DFT results

With r²SCAN, we obtain for Ir13Fe3 (Amm2, No. 38) a G-modulus of 183 GPa and a Young's modulus of elasticity of 461 GPa. With r2SCAN+rVV10, we obtain for Pd5LaSb (R-3, No. 148) a G-modulus of 35 GPa and a Young's modulus of elasticity of 97 GPa. Calculations on Ga2SbP (I-42d) with r²SCAN yield a G-modulus of 45 GPa and a Young's modulus of elasticity of 110 GPa. With r²SCAN, we obtain for Fe2ScSi2 (I4/mmm, No. 139) a G-modulus of 63 GPa and a Young's modulus of elasticity of 163 GPa. Calculations on In5IrTb (P4/mmm, No. 123) with r²SCAN yield a G-modulus of 40.2 GPa and a Young's modulus of elasticity of 104 GPa. With r²SCAN, we obtain for Zr6Pd7Al16 (Fm-3m) a G-modulus of 91 GPa and a Young's modulus of elasticity of 225 GPa. Calculations on ErKSe2 (R-3m, No. 166) with r2SCAN+rVV10 yield a G-modulus of 29 GPa and a Young's modulus of elasticity of 71 GPa. Calculations on spinel cadmium orthogermanate with r²SCAN yield a G-modulus of 53 GPa and a Young's modulus of elasticity of 143 GPa. Calculations on GaZnGd (P6_3/mmc, No. 194) with r²SCAN yield a G-modulus of 54.5 GPa and a Young's modulus of elasticity of 132 GPa. Calculations on Ni2Sb3 (R-3c, No. 167) with r²SCAN yield a G-modulus of 40 GPa and a Young's modulus of elasticity of 107 GPa. With r²SCAN, we obtain for SnTi2 (P6_3/mmc, No. 194) a G-modulus of 67 GPa and a Young's modulus of elasticity of 169 GPa. Calculations on V5Li3O10 (P1, No. 1) with r2SCAN+U yield a G-modulus of 54 GPa and a Young's modulus of elasticity of 136 GPa.